Simulation summary

Ba3Zn2Sb2As2 in C2/m was studied in r2SCAN+rVV10, where its average QTAIM atomic volume of Ba equals 28.6 Å^3, its average QTAIM atomic volume of Zn equals 17.3 Å^3, its average QTAIM atomic volume of Sb equals 40.4 Å^3 and its average QTAIM atomic volume of As equals 36.4 Å^3. Cr2CoP3 in Pm was studied in r²SCAN, where its average QTAIM atomic volume of Cr equals 9.3 Å^3, its average QTAIM atomic volume of Co equals 9.9 Å^3 and its average QTAIM atomic volume of P equals 15.2 Å^3. TiW5 in Cmmm, #65 was studied in r²SCAN, where its average QTAIM atomic volume of Ti equals 9.5 Å^3 and its average QTAIM atomic volume of W equals 17.1 Å^3. Within r²SCAN, YMg5Pt2 in Immm, #71 is found to have an average QTAIM atomic volume of Y of 18.0 Å^3, an average QTAIM atomic volume of Mg of 9.6 Å^3 and an average QTAIM atomic volume of Pt of 50.4 Å^3. Ca2Mn2C2N in C2/m, #12 was studied in r²SCAN, where its average QTAIM atomic volume of Ca equals 12.6 Å^3, its average QTAIM atomic volume of Mn equals 10.0 Å^3, its average QTAIM atomic volume of C equals 16.3 Å^3 and its average QTAIM atomic volume of N equals 13.0 Å^3. Within r²SCAN, Sr2AgZn in P4/mmm, #123 is found to have an average QTAIM atomic volume of Sr of 21.8 Å^3, an average QTAIM atomic volume of Ag of 38.1 Å^3 and an average QTAIM atomic volume of Zn of 36.2 Å^3. Within r²SCAN, NbV3Ru6 in P21/m, #11 is found to have an average QTAIM atomic volume of Nb of 13.3 Å^3, an average QTAIM atomic volume of V of 8.9 Å^3 and an average QTAIM atomic volume of Ru of 16.6 Å^3. NaBa2IO6 in Fm-3m was studied in r²SCAN, where its average QTAIM atomic volume of Na equals 7.3 Å^3, its average QTAIM atomic volume of Ba equals 22.9 Å^3, its average QTAIM atomic volume of I equals 8.1 Å^3 and its average QTAIM atomic volume of O equals 14.0 Å^3. Within r2SCAN+rVV10, C7H12O6 in P21 is found to have an average QTAIM atomic volume of C of 6.5 Å^3, an average QTAIM atomic volume of H of 4.8 Å^3 and an average QTAIM atomic volume of O of 15.9 Å^3. Within r²SCAN, Heusler Ni2CuSn is found to have an average QTAIM atomic volume of Ni of 12.2 Å^3, an average QTAIM atomic volume of Cu of 11.7 Å^3 and an average QTAIM atomic volume of Sn of 15.8 Å^3. Within r²SCAN, Zr2Co3Ni4 in Fmmm, #69 is found to have an average QTAIM atomic volume of Zr of 12.8 Å^3, an average QTAIM atomic volume of Co of 12.2 Å^3 and an average QTAIM atomic volume of Ni of 13.3 Å^3. h-BN in P63/mmc, #194 was studied in r2SCAN+rVV10, where its average QTAIM atomic volume of B equals 1.9 Å^3 and its average QTAIM atomic volume of N equals 15.9 Å^3.